Calculated properties

compound & system & functional & remark & result \\
\hline
amorphous SiO₂ surface bearing 4.1 OH groups per nm² & full inhibitor layer of pyrrole (bound by pyrrole + OH* → C4H4N* + H2O), 1.45 nm² cell, 2.8 molecules per nm² & r2SCAN+rVV10 & one patch of a glass that a learned potential made; the full layer is unfavourable at 200 °C and 100 Pa; the slab has a lower form; this layer may not form & diameter of the widest opening once the most weakly held molecule is removed 6.9 Å; fraction of the surface covered by the molecules' van der Waals spheres 0.57; diameter of the widest opening 4.4 Å; mean height of the molecules' top atoms above the surface 2.8 Å \\
clean TiN (100) facet & full inhibitor layer of 1,2-ethanedithiol (bound by ethanedithiol → C2H5S2* + ½ H2), 1.78 nm² cell, 3.4 molecules per nm² & r2SCAN+rVV10 & - & diameter of the widest opening once the most weakly held molecule is removed 4.2 Å; fraction of the surface covered by the molecules' van der Waals spheres 0.92; diameter of the widest opening 1.5 Å; mean height of the molecules' top atoms above the surface 4.5 Å \\
clean copper (111) surface & full inhibitor layer of butyltrihydroxysilane (bound by Si(nBu)(OH)3 → SiC4H11O3* + ½ H2), 1.48 nm² cell, 5.4 molecules per nm² & r2SCAN+rVV10 & - & diameter of the widest opening once the most weakly held molecule is removed 2.2 Å \\
clean molybdenum (110) surface & full inhibitor layer of pyridine (bound by pyridine → C5H4N* + ½ H2), 1.54 nm² cell, 4.6 molecules per nm² & r2SCAN+rVV10 & - & diameter of the widest opening once the most weakly held molecule is removed 1.5 Å; fraction of the surface covered by the molecules' van der Waals spheres 0.93; diameter of the widest opening 1.1 Å; mean height of the molecules' top atoms above the surface 5.1 Å \\
clean tungsten (110) surface & full inhibitor layer of pinacolborane (bound by HBpin → BC6H12O2* + ½ H2), 1.48 nm² cell, 2.7 molecules per nm² & r2SCAN+rVV10 & this form may be reached only by further steps & diameter of the widest opening once the most weakly held molecule is removed 4.8 Å; fraction of the surface covered by the molecules' van der Waals spheres 0.94; diameter of the widest opening 1.1 Å; mean height of the molecules' top atoms above the surface 5.6 Å \\
amorphous Si₃N₄ film surface with NH₂ and NH site densities of 4.3 and 4.3 nm⁻², respectively & full inhibitor layer of trimethoxy(phenyl)silane (bound by SiPh(OMe)3 + H* → SiC8H11O2* + CH4O), 1.16 nm² cell, 1.7 molecules per nm² & r2SCAN+rVV10 & one patch of a glass that a learned potential made; the slab has a lower form; this layer may not form & diameter of the widest opening once the most weakly held molecule is removed 6.3 Å; fraction of the surface covered by the molecules' van der Waals spheres 0.80; diameter of the widest opening 2.4 Å; mean height of the molecules' top atoms above the surface 5.4 Å \\
hydroxylated monoclinic ZrO2(-111), with 4.5 bridging OH per nm² & full inhibitor layer of (dimethylamino)trimethylsilane (bound by SiMe3(NMe2) + H* → SiC3H9* + C2H7N), 1.33 nm² cell, 3.0 molecules per nm² & r2SCAN+rVV10 & - & diameter of the widest opening once the most weakly held molecule is removed 5.7 Å; fraction of the surface covered by the molecules' van der Waals spheres 0.92; diameter of the widest opening 1.2 Å; mean height of the molecules' top atoms above the surface 3.7 Å \\
clean ruthenium (0001) surface & full inhibitor layer of chlorotrimethylsilane (bound by SiMe3Cl → SiC3H8Cl* + ½ H2), 1.57 nm² cell, 1.9 molecules per nm² & r2SCAN+rVV10 & a denser layer of further products may form; a molecule has in effect broken; another form might fill its gaps; other bonds change too & diameter of the widest opening once the most weakly held molecule is removed 6.0 Å \\
clean platinum (111) surface & full inhibitor layer of (dimethylamino)trimethylsilane (bound by SiMe3(NMe2) → SiC5H14N* + ½ H2), 1.67 nm² cell, 1.8 molecules per nm² & r2SCAN+rVV10 & - & diameter of the widest opening once the most weakly held molecule is removed 7.9 Å; fraction of the surface covered by the molecules' van der Waals spheres 0.78; diameter of the widest opening 2.3 Å; mean height of the molecules' top atoms above the surface 5.5 Å \\
amorphous HfO₂ surface bearing 6.7 OH groups per nm² & full inhibitor layer of imidazole (bound by imidazole + OH* → C3H3N2* + H2O), 1.19 nm² cell, 3.3 molecules per nm² & r2SCAN+rVV10 & one patch of a glass that a learned potential made; the full layer is unfavourable at 200 °C and 100 Pa & diameter of the widest opening once the most weakly held molecule is removed 4.9 Å \\
amorphous Al2O3 with 7.2 OH per nm² & full inhibitor layer of ethanethiol (bound by EtSH + OH* → C2H5S* + H2O), 1.11 nm² cell, 4.5 molecules per nm² & r2SCAN+rVV10 & one patch of a glass that a learned potential made; the full layer is unfavourable at 200 °C and 100 Pa; the slab has a lower form & diameter of the widest opening once the most weakly held molecule is removed 3.9 Å; fraction of the surface covered by the molecules' van der Waals spheres 0.88; diameter of the widest opening 1.6 Å; mean height of the molecules' top atoms above the surface 2.8 Å \\